Simulation summary

- AsOF (space group Cc, monoclinic): r2SCAN+rVV10 cv at 298 K 0.537 kJ/(kg K)
- LaY2ScSe6 (space group R3): r2SCAN and r2SCAN+rVV10 (remark: signs depend on the cell's orientation) ionic contribution to the electro-optic coefficient r13 0.91 pm/V, ionic contribution to the electro-optic coefficient r22 0.72 pm/V, ionic contribution to the electro-optic coefficient r11 -0.65 pm/V, ionic contribution to the electro-optic coefficient r33 0.35 pm/V, ionic contribution to the electro-optic coefficient r51 0.17 pm/V, ionic contribution to the electro-optic coefficient r41 -0.04 pm/V
- monoclinic double perovskite NbScSr₂O₆, negative charge carriers (e⁻): r2SCAN+SOC thermopower at 900 K for a doping level of 1e+18 cm⁻³ -776 μV K⁻¹, thermopower at 900 K for a doping level of 1e+19 cm⁻³ -577 μV K⁻¹, thermopower at 900 K for a doping level of 1e+20 cm⁻³ -380 μV K⁻¹, thermopower at 900 K for a doping level of 1e+21 cm⁻³ -188 μV K⁻¹
- rock salt baria (space group Fm-3m, cubic): r2SCAN O rms vibrational amplitude per axis at 0 K 7.2 pm, O rms vibrational amplitude per axis at 300 K 11.8 pm, Ba rms vibrational amplitude per axis at 0 K 3.9 pm, Ba rms vibrational amplitude per axis at 300 K 9.9 pm
- TmRbO₂ (space group R-3m, rhombohedral), at a temperature of 600 K: r2SCAN 50% quantile of the κL-weighted phonon frequency distribution for a 100 nm grain size 92 cm⁻¹, 90% quantile of the κL-weighted phonon frequency distribution for a 100 nm grain size 177 cm⁻¹
- Nb₂C (niobium hemicarbide) (space group Pnma, orthorhombic), negative charge carriers (e⁻): r2SCAN+SOC (remark: The undoped crystal's own electrons and holes change the coefficient by 10 μV/K or more up to 10²¹ per cm³ at 300 K, up to 10²¹ at 600 K and up to 10²¹ at 900 K, and the second set's often at heavier doping and lower temperature too. Those values hang on the overlap, and on giving electrons and holes the same relaxation time. r2SCAN can close a real gap) thermopower at 600 K for a doping level of 1e+18 cm⁻³ -45 μV K⁻¹, thermopower at 600 K for a doping level of 1e+19 cm⁻³ -45 μV K⁻¹, thermopower at 600 K for a doping level of 1e+20 cm⁻³ -46 μV K⁻¹, thermopower at 600 K for a doping level of 1e+21 cm⁻³ -46 μV K⁻¹
- α-PtNa₂O₃, negative charge carriers (e⁻): HSE06+SOC thermopower at 900 K for a doping level of 1e+18 cm⁻³ -758 μV K⁻¹, thermopower at 900 K for a doping level of 1e+19 cm⁻³ -560 μV K⁻¹, thermopower at 900 K for a doping level of 1e+20 cm⁻³ -362 μV K⁻¹, thermopower at 900 K for a doping level of 1e+21 cm⁻³ -171 μV K⁻¹
- RhTeCl (space group C2/m, monoclinic): HSE06+SOC undoped Seebeck coefficient α at 900 K (scattering rate ∝ DOS) -593 μV K⁻¹
- SnMnY₂O₆ (space group R3, rhombohedral): r2SCAN+U root-mean-square displacement of yttrium along the c axis at 298 K 0.076 Å, rms displacement of Y perpendicular to c at 298 K 0.068 Å, root-mean-square displacement of manganese along the c axis at 298 K 0.086 Å, rms displacement of Mn perpendicular to c at 298 K 0.076 Å, root-mean-square displacement of tin along the c axis at 298 K 0.066 Å, rms displacement of Sn perpendicular to c at 298 K 0.060 Å
- In₃TlNa₄O₈ (space group R-3m, rhombohedral): r2SCAN vibrational Helmholtz energy A_vib at 50 K 52 meV atom⁻¹, vibrational Helmholtz energy A_vib at 100 K 50 meV atom⁻¹, vibrational Helmholtz energy A_vib at 200 K 40 meV atom⁻¹, vibrational Helmholtz energy A_vib at 298 K 20 meV atom⁻¹, vibrational Helmholtz energy A_vib at 600 K -78 meV atom⁻¹, vibrational Helmholtz energy A_vib at 1000 K -266 meV atom⁻¹
- Ti3TeO8 (space group P1): r2SCAN (remark: signs depend on the cell's orientation) electrooptic constant r22 4.52 pm/V, electrooptic constant r42 -2.65 pm/V, electrooptic constant r31 -2.30 pm/V, electrooptic constant r11 -2.22 pm/V, electrooptic constant r41 -2.10 pm/V, electrooptic constant r51 2.10 pm/V
- Ru₃Ti₂Sb₂ (space group R3m, rhombohedral): r2SCAN Fröhlich coupling constant α for electrons 0.332, polaronic binding energy of a conduction electron 12 meV, polaronic electron mass 0.75 m_e, hole Fröhlich parameter αh 0.307, stabilisation energy of the hole polaron 11 meV, hole polaron effective mass 0.60 m_e
- BaGa₂GeSe₆ (BGGSe) (space group P1, triclinic): r2SCAN+rVV10 and r2SCAN (remark: signs depend on the cell's orientation) piezoelectric strain constant d31 2.2 pC/N, piezoelectric strain constant d32 1.2 pC/N, piezoelectric strain constant d33 -8.4 pC/N, piezoelectric strain constant d34 -16.1 pC/N, piezoelectric strain constant d35 7.3 pC/N, piezoelectric strain constant d36 -7.5 pC/N
- KH₄C₂PO₆ (space group P2₁, monoclinic), negative charge carriers (e⁻): r2SCAN+SOC (remark: The electrons are so heavy that they may hop rather than move in bands, which the calculation assumes) thermopower at 300 K for a doping level of 1e+18 cm⁻³ -760 μV K⁻¹, thermopower at 300 K for a doping level of 1e+19 cm⁻³ -562 μV K⁻¹, thermopower at 300 K for a doping level of 1e+20 cm⁻³ -364 μV K⁻¹, thermopower at 300 K for a doping level of 1e+21 cm⁻³ -170 μV K⁻¹
- BaB₄O₇ (barium tetraborate) (space group Pmn2₁, orthorhombic): r2SCAN static dielectric constant 9.0
- Bi₂HoO₄Br (space group P4/mmm, tetragonal): r2SCAN centroid of the Ho-projected phonon DOS 126 cm⁻¹, centroid of the Bi-projected phonon DOS 115 cm⁻¹, centroid of the O-projected phonon DOS 395 cm⁻¹, centroid of the Br-projected phonon DOS 85 cm⁻¹
- Li4Ga3Si3O12Br (space group P-43n), at 300 K: r2SCAN median free path of the heat carriers 100 nm, thermal-conductivity-weighted median phonon group velocity 2.9 km s⁻¹, median lifetime of heat-carrying phonons 29 ps
- Bi2InS4F (space group C2/m): r2SCAN+SOC Seebeck coefficient S of the undoped material at 900 K -167 μV K⁻¹
- CoB4O7 (space group Cmcm): r2SCAN+U rms vibrational amplitude of cobalt along a single axis at T = 298 K 0.066 Å, rms vibrational amplitude of boron along a single axis at T = 298 K 0.057 Å, rms vibrational amplitude of oxygen along a single axis at T = 298 K 0.060 Å
- PbHfS3 (space group Pnma), at 600 K: r2SCAN+rVV10 lattice thermal conductivity (kL) 0.80 W m⁻¹ K⁻¹, lattice thermal conductivity κl in the absence of isotopic disorder 0.80 W m⁻¹ K⁻¹, phonon thermal conductivity for a grain size of 100 nm 0.70 W m⁻¹ K⁻¹, thermal diffusivity of the lattice 0.46 mm²/s, heat capacity at constant volume (Cv) 1.73 MJ/(m³ K), Cv-weighted anharmonic phonon linewidth as % of frequency 7.8
- InCd₂AgS₄ (space group I-42m, tetragonal), holes in the valence band: PBEsol on HSE06 bands+SOC drift mobility μd at T = 300 K 40 cm2/V·s, density-of-states-weighted mobility at 300 K 38 cm2/V·s, diffusion coefficient D at 300 K 1.0 cm²/s, transport relaxation time τ at 300 K 22 fs, percent of resistivity from LA and TA phonons (rounded to the nearest 5%) 5, 300 K effective mass for conductivity calculations 0.96 m_e
- MoInO₄ (space group P2₁/c, monoclinic), at a temperature of 300 K: r2SCAN+U median free path of the heat carriers 32 nm, thermal-conductivity-weighted median phonon group velocity 2.8 km s⁻¹, median lifetime of heat-carrying phonons 9.3 ps
- C₇H₅NO₅Sr (space group P-1, triclinic), negative charge carriers (e⁻): r2SCAN+SOC (remark: The electrons are so heavy that they may hop rather than move in bands, which the calculation assumes) thermopower at 300 K for a doping level of 1e+18 cm⁻³ -728 μV K⁻¹, thermopower at 300 K for a doping level of 1e+19 cm⁻³ -530 μV K⁻¹, thermopower at 300 K for a doping level of 1e+20 cm⁻³ -331 μV K⁻¹, thermopower at 300 K for a doping level of 1e+21 cm⁻³ -128 μV K⁻¹
- TiPtO₄ (space group I4₁md, tetragonal), at a temperature of 300 K: r2SCAN cubic anharmonic force as a percentage of the harmonic force at classical thermal displacements 13, 100 × τ_4ph⁻¹/τ_total⁻¹ for heat-carrying modes 6, Wigner coherence term as a percentage of total κL 4